DFT results

r2SCAN+rVV10 run on CaBiO2Cl (I4mm, #107) finished: net magnetic moment = 0.00 μB per atom